According to rev-vdW-DF2//r2SCAN+rVV10, the etch step (*O)SiF3 + Cl2(g) → *OCl + SiClF3(g) (Cl2 breaking the last Si-O back bond; once the site has reacted with 2 HF) on amorphous-phase SiO2, θ(F) = 4.1 nm⁻² (at a site where one Si atom starts bonded to F at 1.56, F at 1.57, F at 1.57, O at 1.60 Å, 1.45 nm² cell) (remark: not checked against measurements; a better way to the gas may need less; one patch of a glass that a learned potential made; one site of one small amorphous model; the surface is metastable, as it has a lower form) has a desorption energy (E_des) of the gas-phase product of 0.20 eV.
According to ωB97M-V//ωB97X-D3(BJ), gaseous Sb(iPr)2 (name: diisopropylantimony) (remark: not checked against measurements) has an adiabatic ionization energy (AIE) of 7.06 eV.
According to HSE06, a C–Ba defect pair (C_O–Ba_Hf) in baddeleyite-type hafnium(IV) oxide (charge +1, spin 1/2, on the O site with 3 Hf at a mean 2.08 Å, about C1 symmetry, nucleus: Hf with 7 O at 2.03 to 2.24 Å and 1 C at 2.46 Å, 2.46 Å from the atom with the most spin) (remark: this charge is never the stable one; the isotropic part lacks core polarization) has a ¹⁷⁷Hf HFC principal value A_ii (lowest in magnitude) of -9.92 MHz, an intermediate-magnitude principal value of the ¹⁷⁷Hf hyperfine tensor of -15.8 MHz and a ¹⁷⁷Hf principal hyperfine coupling constant (largest in magnitude) of -17.1 MHz.
According to ωB97X-D3(BJ), the gas-phase protonolysis TS for MoOCl3 + N2H4 → MoO(NH2NH)Cl2 + HCl (doublet path) has an incipient H–Cl bond distance of 1.70 angstrom and a Mayer bond order of the incipient H···Cl bond of 0.44.
At the optB86b-vdW on r2SCAN geometries level, an interstitial Nb atom in cubic RuSi (ruthenium monosilicide) (Pm-3m) (remark: not checked against measurements; it pushes an atom of Si off its site) shows a solution energy of Nb relative to bulk Nb of 6.48 eV.
At the PBEsol (partly with r2SCAN force constants) + T-matrix level, a S substitutional on O in ZnO (zinc monoxide) (neutral) (remark: not checked against measurements) shows a frequency of the lowest phonon-scattering resonance, sharp or broad, determined from scattering phase shifts of 2.5 THz.
According to r2SCAN+rVV10, Pt on Mo's site in 2H-MoTe2 (P63/mmc) (remark: this charge state isn't settled) has a Bader charge on Pt for defect charge state q = 0 of -0.53 e, a Bader charge on Pt for defect charge state q = -1 of -0.55 e and a Bader charge on Pt for defect charge state q = -2 of -0.55 e.
At the ωB97M-V//ωB97X-D3(BJ) level, the homogeneous gas-phase protolytic reaction between Zn(C2H5)2 and H2O2 producing Zn(C2H5)(OOH) and C2H6 shows a H(products) − H(reactants) at 298 K of -79.5 kJ mol⁻¹, a reaction Gibbs energy Δ_rG at 100 °C and 1 bar of -78.6 kJ mol⁻¹, a reaction Gibbs energy Δ_rG at 200 °C and 1 bar of -78.3 kJ mol⁻¹, a reaction Gibbs energy Δ_rG at 300 °C and 1 bar of -78.0 kJ mol⁻¹ and a reaction Gibbs energy Δ_rG at 400 °C and 1 bar of -77.6 kJ mol⁻¹.
At the r2SCAN level, titanium at the coincidence-lattice interface of iridium (111) with the nitrogen-terminated (111) face of TiN (one solute atom per 1.02 nm², matched at 16:13 surface cells, rotated by 13.9°, TiN strained by 0.8% and 0.8%) (remark: not checked against measurements; an idealized interface, with no sites tried inside the TiN) shows a free-surface segregation energy of a substitutional solute in iridium, segregated to the Ir fracture surface (negative if bound) of -0.92 eV.
At the HSE06 ΔSCF on r2SCAN+rVV10 geometries level, a Si atom (bonded to 3 Cl and Si) of intact adsorbed Si2Cl6 on Si(100)-(2×1) slab with one NH2 at the same end of every dimer in a row and one H at the opposite end (coverage 0.85 per nm²) (remark: not checked against measurements) shows a chemical shift ΔE_b of the silicon 2p3/2 binding energy relative to silicon bonded to 3 chlorine atoms and to silicon in Si2Cl6 vapour of -2.85 eV.
According to rev-vdW-DF2, the band of the O-H stretch of OH bonded to Si (2 modes per cell) at the reacting site before the step O-H* + Hf(NMe2)4 → O-Hf(NMe2)3* + HNMe2 on Si0.5Ge0.5(100), with OH on each dimer's Si and H on its Ge, on alternate sides of the row (1.2 nm² cell) (remark: one random arrangement of the alloy) has an intensity-weighted harmonic frequency ΣI_iω_i/ΣI_i of 3663 cm⁻¹.
According to transition-state theory on HSE06-D3(BJ)//r2SCAN+rVV10, the reaction O-H* + In(NMe2)3 → O-In(NMe2)2* + HNMe2 (first ligand exchange) on hydroxylated β-Ga2O3(010), with 5.8 terminal OH and 5.8 bridging OH per nm² (1.37 nm² cell) (remark: r2SCAN+rVV10 missed its lab check on barriers; a barrierless path may exist; a more strongly bound state lies off this path) has a log k (base 10, s⁻¹) referenced to the adsorbed state, T = 100 °C of 10.5, a log k (base 10, s⁻¹) referenced to the adsorbed state, T = 200 °C of 11.2, a log k (base 10, s⁻¹) referenced to the adsorbed state, T = 300 °C of 11.6 and a log k (base 10, s⁻¹) referenced to the adsorbed state, T = 400 °C of 11.9.
According to ωB97M-V/SMD//B3LYP-D4, the aqueous cleavage of the Ti-O bond of Ti(OH)3-OTi(OH)3 (a cluster model of TiO2) by acetic acid (3 further explicit waters, etchant at 1 mol/L, a path on which the metal first binds the new group) (remark: this method missed its lab check; includes the metal's uptake of water; the metal may hold too few waters; forms with a further bridge, which can be much lower, were left out) has a ΔG_RC relative to isolated reactants (T = 25 °C) of -6.7 kJ mol⁻¹, a ΔG of TS1 for Ti-O bond formation at 25 °C with respect to the separate reactants of -1.7 kJ mol⁻¹, a G(first intermediate) − G(separated reactants) at 25 °C (intermediate with the bond intact and a new non-water group on the metal) of -18.3 kJ mol⁻¹, a relative Gibbs energy of TS2 (hydrogen transfer, 25 °C, separated reactants as zero) of 5.6 kJ mol⁻¹, a ΔG of the second intermediate vs. separated reactants (bond intact, new ligand other than H2O on the metal, 25 °C) of -7.2 kJ mol⁻¹ and a Gibbs free energy change from the separated reactants to the product complex at 25 °C of 18.6 kJ mol⁻¹.
According to LAK on r2SCAN geometries, an O atom (bonded to 1 In and 3 Zn; 3.32 Å from the defect) at an O vacancy (charge +2; the missing O was bonded to 2 In and 2 Zn; nearest metals Zn at 1.8 Å, In at 2.3 Å, In at 2.3 Å, Zn at 2.8 Å and Ga at 3.3 Å) in amorphous In-Ga-Zn-O (In:Ga:Zn = 1:1:2) (remark: such values missed their lab check; a learned potential made the glass) has a ¹⁷O quadrupolar coupling constant C_Q of 1.14 MHz.
At the r2SCAN+rVV10 with HSE06 band edges level, Be on Ga's site in zinc-blende GaSb (F-43m) (remark: this method missed its lab check) shows an upper limit of the stable charge-state range of 0.00 e and a lowest stable charge state q of -1 e.
According to r2SCAN, an O atom (bonded to 3 In and 1 Zn; 3.33 Å from the defect) at an O vacancy holding one H (charge -1; as H on metal; the missing O was bonded to 4 In; nearest metals In at 2.0 Å, In at 2.2 Å, In at 2.3 Å, In at 2.6 Å and Zn at 3.5 Å) in amorphous In-Zn-O with In:Zn = 2:1 (remark: not checked against measurements; a learned potential made the glass; it may ionize in a larger cell; metals trap two of the electrons, and in HSE06 such forms are almost never as stable as charge +1; without the cell's charged background, about 0.2 eV higher per unit of positive charge; with the core hole its sign may differ) has an initial-state O 1s core-level binding energy shift relative to the O average in the defect-free film of 0.20 eV and a change in the atom's initial-state O 1s binding energy on introducing the defect of -0.02 eV.